First-principles data

HSE06 gives N replacing O adjacent to Mg replacing Al (N_O–Mg_Al) in alpha-alumina (charge +3, spin 1/2, about C1 symmetry, nucleus: Al with 6 O at 1.84 to 1.97 Å, 2.73 Å from the atom with the most spin) (remark: the isotropic part lacks core polarization) a principal ²⁷Al hyperfine value (smallest in size) of 15.1 MHz, a principal ²⁷Al hyperfine value (middle in size) of 15.6 MHz and a principal ²⁷Al hyperfine value (largest in size) of 22.5 MHz.
HSE06 predicts that O replacing N adjacent to Hf replacing Al (O_N–Hf_Al) in aluminum nitride (charge -1, spin 1/2, about Cs symmetry, nucleus: Al with 3 N at 1.94 to 1.96 Å, 2.7 Å from the atom with the most spin) (remark: the isotropic part lacks core polarization) has a principal ²⁷Al hyperfine value (smallest in size) of -82.4 MHz, a principal ²⁷Al hyperfine value (middle in size) of -94.2 MHz and a principal ²⁷Al hyperfine value (largest in size) of -107 MHz.